With LAK with a full core hole on r²SCAN geometries, we obtain for an O atom (of a hydroxyl; neighbours Ga at 1.98 Å (which has 4 O), Zn at 2.25 Å (5 O), In at 2.29 Å (6 O); H at 0.975 Å; 0.97 Å from the defect) at interstitial H (charge +1; as a hydroxyl; nearest metals Ga at 2.4 Å, Zn at 2.6 Å, Zn at 2.7 Å, In at 2.7 Å and Ga at 3.0 Å) in amorphous 2:1:3 indium-gallium-zinc oxide (broadened by 1 eV, energy scale aligned to the experimental peak of ZnO) (remark: such values missed their lab check; a learned potential made the glass) an onset of the O K-edge absorption (where the cross-section reaches 0.25 Mb) of 533.76 eV, a centroid of the O K-edge absorption (over 528 to 548 eV) of 539.11 eV, a peak energy of the O K-edge absorption (1st of 2 peaks) of 535.9 eV and a peak energy of the O K-edge absorption (2nd of 2 peaks) of 538.8 eV. Calculations on an O atom (neighbours Ga at 1.78 Å (which has 4 O), Ga at 1.79 Å (4 O)) in amorphous Ga-Zn-O with Ga:Zn = 2:1 (pristine structure from quench run 4, 1 eV line broadening, absolute energy scale set by the measured peak of ZnO) with r²SCAN with a full core hole (remark: such values missed their lab check; a learned potential made the glass) yield an onset of the O K-edge absorption (where the cross-section reaches 0.25 Mb) of 531.70 eV, a centroid of the O K-edge absorption (over 528 to 548 eV) of 538.57 eV, a peak energy of the O K-edge absorption (1st of 4 peaks) of 534.2 eV, a peak energy of the O K-edge absorption (2nd of 4 peaks) of 537.0 eV, a peak energy of the O K-edge absorption (3rd of 4 peaks) of 541.2 eV and a peak energy of the O K-edge absorption (4th of 4 peaks) of 545.0 eV.